FeCo3Ge (Cmcm), at 4 GPa by r²SCAN -> mean density of states in a window of roughly ±0.2 eV centred on EF 0.527 states/eV per atom, spin polarization near the Fermi level -37.46 %, highest spin magnetic moment among all atomic sites 3.026 μB
Mn6FeInO2 (Fm-3m), -2.4% biaxial strain in the (001) plane by r²SCAN -> mean density of states in a window of roughly ±0.2 eV centred on EF 0.486 states/eV per atom, spin polarization near the Fermi level -41.31 %, highest spin magnetic moment among all atomic sites 3.715 μB, elastic strain energy 6.049 meV per atom, average in-plane stress (tensile positive) -3.017 GPa